Task: estimate the ωB97M-V/C-PCM//B3LYP-D4 result for the aqueous cleavage of the Si-Si bond of SiH-Si at a corner of a ten-atom cage cut from silicon and capped with H, as on a (111) face (a cluster model of silicon) by water (helped by H3PO4) (3 further explicit waters, etchant at 1 mol/L, an alternative to the lowest path found, associative path) (remark: this method missed its lab check).
Answer: ΔG‡(25 °C, largest rise from reactants or any earlier minimum) 181.4 kJ mol⁻¹

Task: estimate the r2SCAN-D4/SMD//B3LYP-D4 result for the aqueous cleavage of the Si-N bond of Si(OH)3-NH2 (a cluster model of silicon nitride) by H3PO4 (6 further explicit waters, etchant at 1 mol/L, associative path) (remark: this method missed its lab check; ωB97M-V's Si-N barriers are far below those from measured etch rates).
Answer: ΔG‡(25 °C, largest rise from reactants or any earlier minimum) 29.2 kJ mol⁻¹ and log10 k (Eyring, per bond, k in s⁻¹, 25 °C, 1 M etchant) 7.7